formula, case, functional, remark, result
a free-standing (101) film of 8 cation layers cut from tetragonal (P42/nmc) ZrO2, "indexed on a 3.6 × 3.6 × 5.2 Å cell, with 4 H2O taken up on each face per 45 Å² cell", r2SCAN on r2SCAN+rVV10 geometries, not checked against measurements, energy with respect to the bulk monoclinic (P21/c) phase and isolated H₂O at 0 K 22.3 meV per cation; total energy of the corresponding bulk phase relative to the bulk m-phase (P21/c) 79.8 meV per cation
"m-HfO₂ (110) slab in vacuum (P21/c, 8 cation layers)", H₂O coverage of 4 per 38 Å² on each side, r2SCAN on r2SCAN+rVV10 geometries, not checked against measurements, energy with respect to the bulk monoclinic (P21/c) phase and isolated H₂O at 0 K -190.5 meV per cation